monoclinic BiMgO2Cl (space group P2_1/m), (011) surface plane by r2SCAN+rVV10 => specific surface energy 0.61 J/m2
Ti3NbAl2 (space group I4/mmm), (112) surface by r2SCAN meta-GGA => specific surface energy 2.20 J/m2
cubic Y-Al compound Y3Al (space group Pm-3m), (110) surface plane by r2SCAN meta-GGA => specific surface energy 1.08 J/m2
hexagonal La-Ag-Sn compound LaAgSn (space group P6_3mc), (10-12) surface plane by r2SCAN meta-GGA => specific surface energy 0.94 J/m2